LiScAuSn [F-43m]
functional: r2SCAN+SOC
electronic DOS in a window of about ±0.2 eV centered on the Fermi energy: 0.502 states/eV per atom
average v_F: 4.389 10⁵ m/s

SnVGe2 [Pmm2], in the SnSiGe2 lattice
functional: PBEsol
remark: doubtful
electronic DOS in a window of about ±0.2 eV centered on the Fermi energy: 0.886 states/eV per atom
spin polarization around the Fermi energy: 53.50 %
maximum local spin moment: 0.898 μB

NbCrCN [P3m1], in the NbWCN lattice
functional: PBEsol
remark: doubtful
electronic DOS in a window of about ±0.2 eV centered on the Fermi energy: 0.235 states/eV per atom
average v_F: 2.282 10⁵ m/s

CSi5 [Imm2]
functional: PBEsol
electronic DOS in a window of about ±0.2 eV centered on the Fermi energy: 0.076 states/eV per atom
G_H: 74.39 GPa
polycrystalline Young's modulus (Hill): 183.9 GPa

HfPd2Te4Se2 [P3m1]
functional: rSCAN
electronic DOS in a window of about ±0.2 eV centered on the Fermi energy: 0.446 states/eV per atom

Ti4NbN5 [R-3m], uniaxially strained by +0.8% along [0001]
functional: PBEsol
electronic DOS in a window of about ±0.2 eV centered on the Fermi energy: 0.424 states/eV per atom
strain energy per atom: 0.648 meV atom⁻¹
uniaxial stress (+ tensile, − compressive): 2.988 GPa

PbSnBi2 [P3m1], ε_biax = +0.75% in the (0001) plane
functional: MS2
electronic DOS in a window of about ±0.2 eV centered on the Fermi energy: 0.294 states/eV per atom

Cs2HgInBr6 [P4/mmm]
functional: r2SCAN
remark: doubtful
electronic DOS in a window of about ±0.2 eV centered on the Fermi energy: 0.104 states/eV per atom

RbBi [P4/mmm]
functional: PBE+D3
electronic DOS in a window of about ±0.2 eV centered on the Fermi energy: 0.410 states/eV per atom
average v_F: 9.363 10⁵ m/s

CuTi [Pm-3m], on the lattice of CuZr
functional: WC
remark: doubtful
electronic DOS in a window of about ±0.2 eV centered on the Fermi energy: 0.868 states/eV per atom
spin polarization around the Fermi energy: 2.56 %

Ni2SeS [P-6m2], +3.6% shear strain between [1-100] and [0001]
functional: LDA
remark: doubtful: the average over energy may be far from the value at the Fermi level itself, and can even change the other way
electronic DOS in a window of about ±0.2 eV centered on the Fermi energy: 0.599 states/eV per atom

Sr2HfRuO6 [P4/mmm], (110)-plane biaxial strain: +3%, cell clamped out of plane
functional: optB88-vdW
electronic DOS in a window of about ±0.2 eV centered on the Fermi energy: 0.259 states/eV per atom
spin polarization around the Fermi energy: -70.92 %
maximum local spin moment: 1.342 μB

L12 YAl3 [Pm-3m]
functional: LDA
electronic DOS in a window of about ±0.2 eV centered on the Fermi energy: 0.324 states/eV per atom

Mo2BC [I-4m2]
functional: optB86b-vdW
electronic DOS in a window of about ±0.2 eV centered on the Fermi energy: 0.457 states/eV per atom

antifluorite Ir2P
functional: r2SCAN
electronic DOS in a window of about ±0.2 eV centered on the Fermi energy: 0.266 states/eV per atom
average v_F: 11.04 10⁵ m/s

Pd2GeAl [C222], in the Pd2GeSi lattice
functional: LDA
electronic DOS in a window of about ±0.2 eV centered on the Fermi energy: 0.461 states/eV per atom
average v_F: 5.714 10⁵ m/s

ZrTiSi2 [Pmc2_1]
functional: PBEsol+SOC
electronic DOS in a window of about ±0.2 eV centered on the Fermi energy: 0.291 states/eV per atom

C54 TiSi2
functional: MS2
electronic DOS in a window of about ±0.2 eV centered on the Fermi energy: 0.356 states/eV per atom

Sn3Si5 [P3m1], in the Ge3Si5 lattice
functional: PW91
electronic DOS in a window of about ±0.2 eV centered on the Fermi energy: 0.113 states/eV per atom

BaZrAu4Al4 [P4mm], 8 GPa
functional: PBE
electronic DOS in a window of about ±0.2 eV centered on the Fermi energy: 0.499 states/eV per atom

WTi4C5 [R-3m], ε_biax = -2.25% in the (0001) plane
functional: PBE
electronic DOS in a window of about ±0.2 eV centered on the Fermi energy: 0.208 states/eV per atom
strain energy per atom: 19.83 meV atom⁻¹
average in-plane normal stress (+ tensile, − compressive): -14.52 GPa

TaNbCo6 [P-6m2], uniaxially strained by +2.4% along [0001]
functional: PW91
electronic DOS in a window of about ±0.2 eV centered on the Fermi energy: 0.938 states/eV per atom

NaNiO2 [P2_1/c], ε_biax = +1% in the (001) plane
functional: PBEsol
remark: doubtful
electronic DOS in a window of about ±0.2 eV centered on the Fermi energy: 0.204 states/eV per atom
spin polarization around the Fermi energy: 94.90 %

TiHfCN [P4/mmm], +1.5% biaxial strain in the (001) plane, other dimensions held
functional: LDA
electronic DOS in a window of about ±0.2 eV centered on the Fermi energy: 0.287 states/eV per atom
average v_F: 6.770 10⁵ m/s
strain energy per atom: 10.86 meV atom⁻¹
average in-plane normal stress (+ tensile, − compressive): 10.75 GPa

Ti2W3 [Fmmm], ε_biax = -2.25% in the (010) plane
functional: SCAN
electronic DOS in a window of about ±0.2 eV centered on the Fermi energy: 1.024 states/eV per atom

CuCdGaO3 [P3m1], 8 GPa
functional: r2SCAN
remark: doubtful: the average over energy may be far from the value at the Fermi level itself, and can even change the other way
electronic DOS in a window of about ±0.2 eV centered on the Fermi energy: 0.644 states/eV per atom

Ca2MnMoSb4 [P-4m2], 6 GPa
functional: PBE
remark: doubtful
electronic DOS in a window of about ±0.2 eV centered on the Fermi energy: 0.530 states/eV per atom
spin polarization around the Fermi energy: -2.76 %
maximum local spin moment: 3.202 μB

Bi [P6_3/mmc]
functional: LDA
electronic DOS in a window of about ±0.2 eV centered on the Fermi energy: 0.598 states/eV per atom
average v_F: 11.85 10⁵ m/s
ΔE (vs. R-3m phase): 127.4 meV atom⁻¹

AuBiTeSe [R3m]
functional: PBEsol
electronic DOS in a window of about ±0.2 eV centered on the Fermi energy: 0.316 states/eV per atom
average v_F: 7.741 10⁵ m/s

Ti2TaVC4 [C2/m]
functional: PBEsol
electronic DOS in a window of about ±0.2 eV centered on the Fermi energy: 0.368 states/eV per atom

PbSnAs2 [R3m], in the PbSnP2 lattice
functional: LDA
electronic DOS in a window of about ±0.2 eV centered on the Fermi energy: 0.194 states/eV per atom
average v_F: 3.579 10⁵ m/s

CoNiAu2Sn4 [C2/m], -4.5% biaxial strain in the (001) plane
functional: SCAN
electronic DOS in a window of about ±0.2 eV centered on the Fermi energy: 0.408 states/eV per atom